compound, case, theory, remark, result
a-In-Zn-O (cation ratio In:Zn = 1:2), "O atom (bonded to 1 In and 3 Zn; 2.98 Å from the defect) at an O vacancy holding two H (charge 0; as two H on metals; the missing O was bonded to 2 In and 2 Zn; nearest metals Zn at 1.9 Å, In at 2.4 Å, Zn at 2.6 Å, In at 2.8 Å and Zn at 3.0 Å)", r2SCAN, not checked against measurements; a learned potential made the glass; with the core hole its sign may differ, initial-state O 1s binding-energy shift (relative to its element's mean in the defect-free film) 0.13 eV; initial-state O 1s binding-energy shift (relative to the same atom without the defect) 0.29 eV
amorphous InGaZnO_x (In/Ga/Zn molar ratio 1/4/1), "O atom (bonded to 1 In, 1 Ga and 1 Zn; 3.25 Å from the defect) at an O vacancy (charge 0; the missing O was bonded to 1 In, 1 Ga and 2 Zn; nearest metals Zn at 1.7 Å, In at 1.7 Å, Zn at 1.8 Å, Ga at 2.4 Å and Ga at 3.6 Å)", r2SCAN, not checked against measurements; a learned potential made the glass; with the core hole its sign may differ, initial-state O 1s binding-energy shift (relative to its element's mean in the defect-free film) -0.46 eV; initial-state O 1s binding-energy shift (relative to the same atom without the defect) -0.12 eV
a-In-Zn-O (cation ratio In:Zn = 5:1), "O atom (bonded to 2 In and 2 Zn; 3.25 Å from the defect) at an O vacancy (charge +2; the missing O was bonded to 2 In and 2 Zn; nearest metals Zn at 2.3 Å, In at 2.4 Å, In at 2.4 Å, Zn at 2.7 Å and In at 3.8 Å)", r2SCAN, "not checked against measurements; a learned potential made the glass; without the cell's charged background, about 0.2 eV higher per unit of positive charge; with the core hole its sign may differ", initial-state O 1s binding-energy shift (relative to its element's mean in the defect-free film) 0.09 eV; initial-state O 1s binding-energy shift (relative to the same atom without the defect) 0.12 eV
amorphous In-Ga oxide (In:Ga = 1:1), "O atom (bonded to 2 In and 1 Ga; 3.14 Å from the defect) at an O vacancy holding two H (charge 0; as two H on metals; the missing O was bonded to 3 In and 1 Ga; nearest metals In at 1.9 Å, In at 2.1 Å, Ga at 2.4 Å, In at 2.5 Å and In at 3.9 Å)", r2SCAN, not checked against measurements; a learned potential made the glass; with the core hole its sign may differ, initial-state O 1s binding-energy shift (relative to its element's mean in the defect-free film) 0.08 eV; initial-state O 1s binding-energy shift (relative to the same atom without the defect) 0.03 eV
a-Ga-Zn-O (cation ratio Ga:Zn = 5:1), "O atom (bonded to 3 Ga; 3.12 Å from the defect) at an O vacancy holding one H (charge -1; as H on metal; the missing O was bonded to 2 Ga and 1 Zn; nearest metals Ga at 1.4 Å, Ga at 1.8 Å, Zn at 2.8 Å, Ga at 3.2 Å and Ga at 3.3 Å)", r2SCAN, "not checked against measurements; a learned potential made the glass; metals trap two of the electrons; without the cell's charged background, about 0.2 eV higher per unit of positive charge; with the core hole its sign may differ", initial-state O 1s binding-energy shift (relative to its element's mean in the defect-free film) 0.56 eV; initial-state O 1s binding-energy shift (relative to the same atom without the defect) 0.08 eV
a-In-Ga-O (cation ratio In:Ga = 1:2), "O atom (bonded to 3 In; 3.09 Å from the defect) at an O vacancy holding two H (charge +2; as one H on metal and a hydroxyl; the missing O was bonded to 1 In and 2 Ga; nearest metals Ga at 1.9 Å, In at 2.2 Å, Ga at 2.5 Å, Ga at 2.8 Å and Ga at 3.6 Å)", r2SCAN, "not checked against measurements; a learned potential made the glass; without the cell's charged background, about 0.2 eV higher per unit of positive charge; with the core hole its sign may differ", initial-state O 1s binding-energy shift (relative to its element's mean in the defect-free film) -0.36 eV; initial-state O 1s binding-energy shift (relative to the same atom without the defect) 0.05 eV
a-Ga-Zn-O (cation ratio Ga:Zn = 1:1), "O atom (bonded to 2 Ga and 1 Zn; 2.87 Å from the defect) at interstitial H (charge -1; as H on metal; nearest metals Zn at 1.6 Å, Zn at 1.7 Å, Ga at 3.2 Å, Ga at 3.2 Å and Ga at 3.5 Å)", r2SCAN, "not checked against measurements; a learned potential made the glass; usually not the lowest form at this charge; includes a lasting rearrangement of the glass; without the cell's charged background, about 0.2 eV higher per unit of positive charge; with the core hole its sign may differ", initial-state O 1s binding-energy shift (relative to its element's mean in the defect-free film) -0.16 eV; initial-state O 1s binding-energy shift (relative to the same atom without the defect) 0.08 eV
amorphous In-Ga oxide (In:Ga = 3:1), "O atom (bonded to 3 In and 1 Ga; 3.00 Å from the defect) at an O vacancy holding two H (charge +2; as one H on metal and a hydroxyl; the missing O was bonded to 2 In and 2 Ga; nearest metals Ga at 1.8 Å, In at 2.4 Å, Ga at 2.4 Å, In at 2.4 Å and Ga at 3.4 Å)", r2SCAN, "not checked against measurements; a learned potential made the glass; without the cell's charged background, about 0.2 eV higher per unit of positive charge; with the core hole its sign may differ", initial-state O 1s binding-energy shift (relative to its element's mean in the defect-free film) 0.15 eV; initial-state O 1s binding-energy shift (relative to the same atom without the defect) -0.07 eV
a-In-Zn-O (cation ratio In:Zn = 2:1), "O atom (bonded to 4 Zn; 2.73 Å from the defect) at interstitial H (charge -1; as H on metal; nearest metals Zn at 1.6 Å, Zn at 2.2 Å, Zn at 2.7 Å, In at 2.8 Å and Zn at 3.0 Å)", r2SCAN, "not checked against measurements; a learned potential made the glass; usually not the lowest form at this charge; includes a lasting rearrangement of the glass; without the cell's charged background, about 0.2 eV higher per unit of positive charge; with the core hole its sign may differ", initial-state O 1s binding-energy shift (relative to its element's mean in the defect-free film) -0.14 eV; initial-state O 1s binding-energy shift (relative to the same atom without the defect) -0.09 eV
a-In-Zn-O (cation ratio In:Zn = 1:3), "O atom (bonded to 4 Zn; 3.02 Å from the defect) at an O vacancy with one H 4.1 Å away (charge -1; as H on metal; the missing O was bonded to 1 In and 3 Zn; the metals nearest to the vacant site are In at 1.4 Å, Zn at 1.8 Å, Zn at 2.1 Å, Zn at 2.7 Å and Zn at 3.3 Å)", r2SCAN, "not checked against measurements; a learned potential made the glass; it may ionize in a larger cell; metals trap two of the electrons, and in HSE06 such forms are almost never as stable as charge +1; without the cell's charged background, about 0.2 eV higher per unit of positive charge; with the core hole its sign may differ", initial-state O 1s binding-energy shift (relative to its element's mean in the defect-free film) -0.42 eV; initial-state O 1s binding-energy shift (relative to the same atom without the defect) 0.12 eV
amorphous InGaZnO_x (In/Ga/Zn molar ratio 10/1/1), "O atom (bonded to 4 In; 3.35 Å from the defect) at interstitial H (charge -1; as H on metal; nearest metals In at 1.7 Å, Zn at 2.2 Å, Ga at 3.0 Å, In at 3.1 Å and In at 3.5 Å)", r2SCAN, "not checked against measurements; a learned potential made the glass; usually not the lowest form at this charge; includes a lasting rearrangement of the glass; without the cell's charged background, about 0.2 eV higher per unit of positive charge; with the core hole its sign may differ", initial-state O 1s binding-energy shift (relative to its element's mean in the defect-free film) 0.43 eV; initial-state O 1s binding-energy shift (relative to the same atom without the defect) 0.05 eV
amorphous InGaZnO_x (In/Ga/Zn molar ratio 1/3/6), "O atom (bonded to 2 Ga and 1 Zn; 3.64 Å from the defect) at interstitial H (charge +1; as a hydroxyl; nearest metals Ga at 2.2 Å, Zn at 2.3 Å, Zn at 2.3 Å, Zn at 2.7 Å and Zn at 2.8 Å)", r2SCAN, "not checked against measurements; a learned potential made the glass; includes a lasting rearrangement of the glass; without the cell's charged background, about 0.2 eV higher per unit of positive charge; with the core hole its sign may differ", initial-state O 1s binding-energy shift (relative to its element's mean in the defect-free film) 0.18 eV; initial-state O 1s binding-energy shift (relative to the same atom without the defect) 0.57 eV
amorphous InGaZnO_x (In/Ga/Zn molar ratio 2/1/1), "O atom (bonded to 2 In and 1 Ga; 3.51 Å from the defect) at an O vacancy with one H 2.3 Å away (charge -1; as H on metal; the missing O was bonded to 1 In and 2 Ga; the metals nearest to the vacant site are Ga at 1.7 Å, In at 1.7 Å, Ga at 2.2 Å, Zn at 3.2 Å and In at 3.2 Å)", r2SCAN, "not checked against measurements; a learned potential made the glass; it may ionize in a larger cell; metals trap two of the electrons, and in HSE06 such forms are almost never as stable as charge +1; without the cell's charged background, about 0.2 eV higher per unit of positive charge; with the core hole its sign may differ", initial-state O 1s binding-energy shift (relative to its element's mean in the defect-free film) 0.28 eV; initial-state O 1s binding-energy shift (relative to the same atom without the defect) -0.10 eV
a-In-Zn-O (cation ratio In:Zn = 1:5), "O atom (neighbours Zn at 2.02 Å (which has 3 O), Zn at 2.11 Å (4 O), In at 2.20 Å (5 O), In at 2.22 Å (5 O); 3.0 Å from the defect) at an O vacancy holding one H (charge +1; as H on metal; the missing O was bonded to 4 Zn; nearest metals Zn at 1.9 Å, Zn at 2.0 Å, Zn at 2.2 Å, Zn at 2.3 Å and Zn at 2.7 Å)", r2SCAN, "not checked against measurements; a learned potential made the glass; without the cell's charged background, about 0.2 eV higher per unit of positive charge; with the core hole its sign may differ", initial-state O 1s binding-energy shift (relative to its element's mean in the defect-free film) 0.33 eV; initial-state O 1s binding-energy shift (relative to the same atom without the defect) 0.42 eV
amorphous InGaZnO_x (In/Ga/Zn molar ratio 1/1/2), "O atom (bonded to 4 Zn; 3.32 Å from the defect) at interstitial H (charge -1; as a hydroxyl; nearest metals Zn at 2.5 Å, Ga at 2.5 Å, Zn at 2.6 Å, Ga at 2.7 Å and Zn at 2.8 Å)", r2SCAN, "not checked against measurements; a learned potential made the glass; metals trap two of the electrons, and in HSE06 such forms are almost never as stable as charge +1; includes a lasting rearrangement of the glass; without the cell's charged background, about 0.2 eV higher per unit of positive charge; with the core hole its sign may differ", initial-state O 1s binding-energy shift (relative to its element's mean in the defect-free film) -0.60 eV; initial-state O 1s binding-energy shift (relative to the same atom without the defect) -0.02 eV
amorphous InGaZnO_x (In/Ga/Zn molar ratio 1/2/1), "O atom (bonded to 1 In, 1 Ga and 1 Zn; 2.85 Å from the defect) at interstitial H (charge -1; as H on metal; nearest metals Ga at 1.6 Å, In at 2.1 Å, Zn at 2.9 Å, Zn at 3.4 Å and Zn at 3.4 Å)", r2SCAN, "not checked against measurements; a learned potential made the glass; usually not the lowest form at this charge; includes a lasting rearrangement of the glass; without the cell's charged background, about 0.2 eV higher per unit of positive charge; with the core hole its sign may differ", initial-state O 1s binding-energy shift (relative to its element's mean in the defect-free film) -0.26 eV; initial-state O 1s binding-energy shift (relative to the same atom without the defect) -0.11 eV
amorphous InGaZnO_x (In/Ga/Zn molar ratio 3/2/1), "O atom (bonded to 2 In and 1 Ga; 3.30 Å from the defect) at an O vacancy holding two H (charge 0; as two H on metals; the missing O was bonded to 1 In, 1 Ga and 1 Zn; nearest metals Ga at 1.8 Å, Zn at 1.9 Å, In at 2.2 Å, Ga at 3.2 Å and Ga at 3.5 Å)", r2SCAN, not checked against measurements; a learned potential made the glass; with the core hole its sign may differ, initial-state O 1s binding-energy shift (relative to its element's mean in the defect-free film) 0.09 eV; initial-state O 1s binding-energy shift (relative to the same atom without the defect) 0.22 eV
amorphous InGaZnO_x (In/Ga/Zn molar ratio 5/1/3), "O atom (bonded to 3 In and 1 Zn; 3.87 Å from the defect) at interstitial H (charge -1; as a hydroxyl; nearest metals In at 2.5 Å, In at 2.6 Å, In at 2.6 Å, Ga at 2.7 Å and Zn at 3.0 Å)", r2SCAN, "not checked against measurements; a learned potential made the glass; it may ionize in a larger cell; metals trap two of the electrons, and in HSE06 such forms are almost never as stable as charge +1; without the cell's charged background, about 0.2 eV higher per unit of positive charge; with the core hole its sign may differ", initial-state O 1s binding-energy shift (relative to its element's mean in the defect-free film) -0.10 eV; initial-state O 1s binding-energy shift (relative to the same atom without the defect) 0.00 eV
amorphous Ga-Zn oxide (Ga:Zn = 1:2), "O atom (bonded to 3 Ga; 2.96 Å from the defect) at an O vacancy with one H 3.8 Å away (charge -1; as H on metal; the missing O was bonded to 2 Ga and 1 Zn; the metals nearest to the vacant site are Zn at 1.7 Å, Ga at 1.8 Å, Zn at 2.1 Å, Zn at 2.4 Å and Zn at 2.8 Å)", r2SCAN, "not checked against measurements; a learned potential made the glass; metals trap two of the electrons, and in HSE06 such forms are almost never as stable as charge +1; without the cell's charged background, about 0.2 eV higher per unit of positive charge; with the core hole its sign may differ", initial-state O 1s binding-energy shift (relative to its element's mean in the defect-free film) 0.17 eV; initial-state O 1s binding-energy shift (relative to the same atom without the defect) 0.20 eV
amorphous In-Ga-Zn oxide (In:Ga:Zn = 2:3:1), "O atom (bonded to 3 In; 3.19 Å from the defect) at an O vacancy holding one H (charge +1; as H on metal; the missing O was bonded to 2 In and 2 Ga; nearest metals Ga at 1.9 Å, Ga at 2.4 Å, In at 2.4 Å, In at 2.8 Å and In at 3.4 Å)", r2SCAN, "not checked against measurements; a learned potential made the glass; without the cell's charged background, about 0.2 eV higher per unit of positive charge; with the core hole its sign may differ", initial-state O 1s binding-energy shift (relative to its element's mean in the defect-free film) -0.35 eV; initial-state O 1s binding-energy shift (relative to the same atom without the defect) 0.05 eV
a-Ga-Zn-O (cation ratio Ga:Zn = 1:5), "O atom (bonded to 4 Zn; 3.47 Å from the defect) at an O vacancy with one H 2.3 Å away (charge -1; as H on metal; the missing O was bonded to 2 Ga and 1 Zn; the metals nearest to the vacant site are Ga at 1.6 Å, Ga at 1.8 Å, Zn at 2.5 Å, Zn at 2.9 Å and Zn at 3.3 Å)", r2SCAN, "not checked against measurements; a learned potential made the glass; metals trap two of the electrons, and in HSE06 such forms are almost never as stable as charge +1; without the cell's charged background, about 0.2 eV higher per unit of positive charge; with the core hole its sign may differ", initial-state O 1s binding-energy shift (relative to its element's mean in the defect-free film) -0.32 eV; initial-state O 1s binding-energy shift (relative to the same atom without the defect) 0.17 eV
amorphous InGaZnO_x (In/Ga/Zn molar ratio 5/1/6), "O atom (bonded to 1 Ga and 3 Zn; 3.80 Å from the defect) at an O vacancy (charge +2; the missing O was bonded to 2 In and 2 Zn; nearest metals Zn at 2.1 Å, In at 2.2 Å, In at 2.3 Å, Zn at 2.4 Å and Zn at 3.2 Å)", r2SCAN, "not checked against measurements; a learned potential made the glass; without the cell's charged background, about 0.2 eV higher per unit of positive charge; with the core hole its sign may differ", initial-state O 1s binding-energy shift (relative to its element's mean in the defect-free film) 0.62 eV; initial-state O 1s binding-energy shift (relative to the same atom without the defect) 0.08 eV
a-In-Ga-O (cation ratio In:Ga = 1:5), "O atom (bonded to 3 Ga; 3.37 Å from the defect) at interstitial H (charge +1; as a hydroxyl; nearest metals Ga at 2.3 Å, Ga at 2.5 Å, Ga at 2.5 Å, Ga at 2.7 Å and Ga at 3.2 Å)", r2SCAN, "not checked against measurements; a learned potential made the glass; without the cell's charged background, about 0.2 eV higher per unit of positive charge; with the core hole its sign may differ", initial-state O 1s binding-energy shift (relative to its element's mean in the defect-free film) -0.02 eV; initial-state O 1s binding-energy shift (relative to the same atom without the defect) 0.11 eV
amorphous InGaZnO_x (In/Ga/Zn molar ratio 1/3/2), "O atom (neighbours Ga at 1.79 Å (which has 4 O), Ga at 1.86 Å (4 O), Ga at 2.02 Å (5 O)), pristine structure from quench run 6", r2SCAN, not checked against measurements; a learned potential made the glass, initial-state O 1s binding-energy shift (relative to its element's mean in the defect-free film) 0.17 eV
a-Ga-Zn-O (cation ratio Ga:Zn = 2:1), "O atom (bonded to 2 Ga and 1 Zn; 3.22 Å from the defect) at interstitial H (charge +1; as a hydroxyl; nearest metals Ga at 2.3 Å, Zn at 2.5 Å, Zn at 2.5 Å, Ga at 2.9 Å and Ga at 3.1 Å)", r2SCAN, "not checked against measurements; a learned potential made the glass; without the cell's charged background, about 0.2 eV higher per unit of positive charge; with the core hole its sign may differ", initial-state O 1s binding-energy shift (relative to its element's mean in the defect-free film) 0.21 eV; initial-state O 1s binding-energy shift (relative to the same atom without the defect) 0.06 eV
a-In-Zn-O (cation ratio In:Zn = 1:1), "O atom (neighbours In at 2.02 Å (which has 5 O), In at 2.05 Å (5 O), Zn at 2.09 Å (5 O), Zn at 2.33 Å (5 O); 2.54 Å from the defect) at an O vacancy (charge +2; the missing O was bonded to 3 In and 1 Zn; nearest metals Zn at 1.8 Å, In at 2.5 Å, In at 2.7 Å, In at 2.7 Å and Zn at 3.0 Å)", r2SCAN, "not checked against measurements; a learned potential made the glass; includes a lasting rearrangement of the glass; without the cell's charged background, about 0.2 eV higher per unit of positive charge; with the core hole its sign may differ", initial-state O 1s binding-energy shift (relative to its element's mean in the defect-free film) -0.54 eV; initial-state O 1s binding-energy shift (relative to the same atom without the defect) -0.63 eV
amorphous InGaZnO_x (In/Ga/Zn molar ratio 4/1/1), "O atom (bonded to 4 In; to 3 In without the defect; 3.03 Å from the defect) at interstitial H (charge -1; as H on metal; nearest metals In at 1.8 Å, In at 3.1 Å, In at 3.4 Å, In at 3.5 Å and In at 3.5 Å)", r2SCAN, "not checked against measurements; a learned potential made the glass; usually not the lowest form at this charge; without the cell's charged background, about 0.2 eV higher per unit of positive charge; with the core hole its sign may differ", initial-state O 1s binding-energy shift (relative to its element's mean in the defect-free film) 0.05 eV; initial-state O 1s binding-energy shift (relative to the same atom without the defect) -0.04 eV
a-In-Ga-O (cation ratio In:Ga = 2:1), "O atom (of a hydroxyl; neighbours Ga at 1.96 Å (which has 5 O), Ga at 2.28 Å (5 O), In at 2.28 Å (6 O); H at 0.990 Å; 0.99 Å from the defect) at interstitial H (charge +1; as a hydroxyl; nearest metals Ga at 2.4 Å, In at 2.6 Å, Ga at 2.7 Å, In at 2.7 Å and Ga at 2.8 Å)", r2SCAN, "not checked against measurements; a learned potential made the glass; without the cell's charged background, about 0.2 eV higher per unit of positive charge; with the core hole its sign may differ", initial-state O 1s binding-energy shift (relative to its element's mean in the defect-free film) 1.25 eV; initial-state O 1s binding-energy shift (relative to the same atom without the defect) 1.41 eV
amorphous form of Ga2O3, "O atom (bonded to 3 Ga; 2.65 Å from the defect) at an O vacancy holding two H (charge +2; as one H on metal and a hydroxyl; the missing O was bonded to 3 Ga; nearest metals Ga at 1.8 Å, Ga at 1.9 Å, Ga at 2.3 Å, Ga at 3.0 Å and Ga at 3.7 Å)", r2SCAN, "not checked against measurements; a learned potential made the glass; without the cell's charged background, about 0.2 eV higher per unit of positive charge; with the core hole its sign may differ", initial-state O 1s binding-energy shift (relative to its element's mean in the defect-free film) 0.65 eV; initial-state O 1s binding-energy shift (relative to the same atom without the defect) 0.32 eV
amorphous In-Ga-Zn oxide (In:Ga:Zn = 3:1:2), "O atom (bonded to 2 In and 1 Zn; 3.38 Å from the defect) at interstitial H (charge -1; as a hydroxyl; nearest metals Ga at 2.6 Å, In at 2.7 Å, In at 2.7 Å, Zn at 2.8 Å and Zn at 2.8 Å)", r2SCAN, "not checked against measurements; a learned potential made the glass; metals trap two of the electrons, and in HSE06 such forms are almost never as stable as charge +1; includes a lasting rearrangement of the glass; without the cell's charged background, about 0.2 eV higher per unit of positive charge; with the core hole its sign may differ", initial-state O 1s binding-energy shift (relative to its element's mean in the defect-free film) -0.15 eV; initial-state O 1s binding-energy shift (relative to the same atom without the defect) -0.01 eV
amorphous In-Ga-Zn oxide (In:Ga:Zn = 2:1:3), "O atom (bonded to 2 In, 1 Ga and 1 Zn; 2.45 Å from the defect) at an O vacancy holding one H (charge -1; as H on metal; the missing O was bonded to 2 In, 1 Ga and 1 Zn; nearest metals In at 1.8 Å, In at 2.2 Å, Ga at 2.4 Å, Zn at 2.8 Å and Zn at 3.4 Å)", r2SCAN, "not checked against measurements; a learned potential made the glass; it may ionize in a larger cell; metals trap two of the electrons, and in HSE06 such forms are almost never as stable as charge +1; includes a lasting rearrangement of the glass; without the cell's charged background, about 0.2 eV higher per unit of positive charge; with the core hole its sign may differ", initial-state O 1s binding-energy shift (relative to its element's mean in the defect-free film) -0.27 eV; initial-state O 1s binding-energy shift (relative to the same atom without the defect) -0.24 eV
amorphous InGaZnO_x (In/Ga/Zn molar ratio 1/1/4), "O atom (neighbours Zn at 1.89 Å (which has 4 O), Zn at 1.94 Å (4 O), Zn at 1.95 Å (4 O)), pristine structure from quench run 6", r2SCAN, not checked against measurements; a learned potential made the glass, initial-state O 1s binding-energy shift (relative to its element's mean in the defect-free film) -0.46 eV